Computed values

DFT-PBEsol predicts that a neutral silicon vacancy defect (next to 4 Ge) in orthorhombic Si$_2$SnGe (space group Pmm2) (24 atoms per supercell, pure elements as reference) has a formation energy E$_f$ of 2.30 eV.
DFT (LDA) gives a neutral indium vacancy defect (site 2 of 2) in epsilon-InSe (Se-rich environment, 32 atoms per supercell) (remark: doubtful: it includes the strain energy of another functional's geometry) a formation energy E$_f$ of 1.59 eV.
MACE-MPA-0+D3(BJ) (machine-learned potential) gives a neutral zinc vacancy defect in tetragonal LiZnNbO$_4$ (space group P4$_1$22) (28 atoms per supercell, pure elements as reference) a formation energy E$_f$ of 5.12 eV.
PET-OMat-S (machine-learned potential) gives a neutral Al vacancy in wurtzite AlAs (space group P63mc) (72-atom cell, Al-rich) a formation energy E$_f$ of 3.62 eV.